methylated amorphous SiO2 (a model of SiOCH), with 2.8 Si-CH3 and 1.4 OH per nm², reaction [CHO2]* + Ru(EtCp)2 → EtCp* + [CHO2]Ru(EtCp) (Ru(EtCp)2 = bis(ethylcyclopentadienyl)ruthenium) at a full inhibitor layer of HCOOH (bound by HCOOH + OH* → CHO2* + H2O; 1.4 per nm²), less one molecule per cell,, 1.45 nm² cell, gas at 10 Pa by transition-state theory on ωB97M-V//r²SCAN+rVV10 (remark: not checked against measurements; from a constrained structure, not a true saddle; one patch of a glass that a learned potential made; the slab may have a lower form; with estimated vibrations) → log10 of the rate constant from the adsorbed state in s⁻¹ at 250 °C -22.3